Simulation summary

HISS predicts that a regular C-C bond with added O near the interface of SiO2 on the polar faces of 4H-SiC (model 4) (1.1 Å deep in 4H-SiC, interface 1, Si-face (0001) 4H-SiC/SiO₂) (remark: one site in one model; the defect moves or rebonds away from this site; not checked against measurements) has a passivation reaction energy referenced to O₂ molecules, with the Fermi level at midgap of 4H-SiC (negative = exothermic) of -1.62 eV and a passivation reaction energy (negative if exothermic) from H2O, releasing H2 (Fermi level at mid-gap of 4H-SiC) of 1.14 eV.